DFT results

Calculations on H8Co3P2O12 (P21/c) with PBEsol+DMFT yield a calculated E_gap of 5.6 eV. Calculations on cubic Ta7Ru (Im-3m) with DFT-r2SCAN yield a Poisson's ratio (Hill) of 0.391, a longitudinal sound velocity v_l (polycrystalline) of 4.153 km/s, a v_t (polycrystal) of 1.757 km/s and an elastic-constant Debye temperature T_D of 228.4 K. With PET-OMAD-S (machine-learned potential), we obtain for tetragonal RbKCu2C4 (P-4m2) (2 GPa) an average volume per atom of 20 Å3/atom. Calculations on tetragonal Ti2SiBiTe2 (P-4m2) with r2SCAN+D3(BJ) yield a bulk modulus B of 90 GPa. Calculations on orthorhombic Li2Al (Cmcm) with DFT-HSE06 yield an average volume per atom of 17 Å3/atom. With DFT (LDA), we obtain for Mg2Fe3In (R-3m) a bulk modulus B of 104 GPa. With DFT-r2SCAN, we obtain for orthorhombic HfRuGe (Pnma) (+0.5% biaxial strain parallel to (100)) an average DOS within approximately ±0.4 eV of the Fermi level of 0.339 states/eV per atom, an energy difference ΔE with respect to the unstrained lattice of 0.928 meV atom⁻¹ and a direction-averaged in-plane stress σ_ip (positive for tension) of 1.918 GPa. With DFT-HSE06, we obtain for ScBi2Se4 (R-3m) a calculated E_gap of 0.0 eV.